First-principles data

[r2SCAN] Ir2NbTi3 [Cmmm, orthorhombic]: bulk modulus = 208 GPa
[r²SCAN+rVV10] CdAg4Ge2S7 [Cc, monoclinic]: bulk modulus = 52 GPa
[r²SCAN+rVV10] Ba3Bi2MgO9 [P-3m1]: bulk modulus = 121 GPa
[r2SCAN] Ir3RuLu2 [P63/mmc, hexagonal]: bulk modulus = 219 GPa
[r2SCAN] Fe31P [Fm-3m, cubic]: bulk modulus = 172 GPa
[r²SCAN+U+rVV10] manganese selenate [Pnma, orthorhombic]: bulk modulus = 64 GPa
[r2SCAN] Zr4GeC2 [Cmcm, orthorhombic]: bulk modulus = 167 GPa
[r2SCAN] Ti3PtN2 [P63/mmc, hexagonal]: bulk modulus = 246 GPa
[r2SCAN] Ga2Mg2SrN4 [P4/m, tetragonal]: bulk modulus = 130 GPa
[r2SCAN] V5Si2B [I4/mcm, tetragonal]: bulk modulus = 217 GPa
[r2SCAN] RhScGe [P-62m, hexagonal]: bulk modulus = 154 GPa
[r2SCAN] GaFe3B [C2/m, monoclinic]: bulk modulus = 164 GPa